Within PET-OMAD-S (machine-learned potential), WMo5Ge6Si6 (space group Amm2) is found to have a volume of 14.1 Å^3/atom.
Within DFT (PBEsol), Sn6AsTe3S2 (space group C2/m) is found to have a volume of 27.0 Å^3/atom.
Within DFT (PBEsol), SnPbSe2 (space group Cmmm) is found to have a volume of 27.3 Å^3/atom.
CaLaZn (space group I4mm) was studied in DFT (PBEsol), where its volume equals 29.0 Å^3/atom.
Al4PtCo2Ru (space group P4/mmm) was studied in PET-OMat-S (machine-learned potential), where its volume equals 12.9 Å^3/atom.
Ni3Cs2S4 (space group Fmmm) was studied in r2SCAN meta-GGA, where its volume equals 24.5 Å^3/atom.
Within PET-OMat-S (machine-learned potential), SnTaSe2 (space group P6_3/mmc) is found to have a volume of 24.1 Å^3/atom.
Within r2SCAN meta-GGA, Sc6PtS2 (space group P-62m) is found to have a volume of 19.0 Å^3/atom.
Within DFT (PBEsol), ZnAlTa10 (space group C2/m) is found to have a volume of 17.2 Å^3/atom.
SnWS3Te (space group Imm2) was studied in DFT (PBEsol), where its volume equals 25.5 Å^3/atom.
Within DFT-LDA, ZrS2 (space group R-3m) is found to have a volume of 21.7 Å^3/atom.
Within DFT (PBEsol), Mn6GdCe2Si6 (space group Fmmm) is found to have a volume of 15.5 Å^3/atom.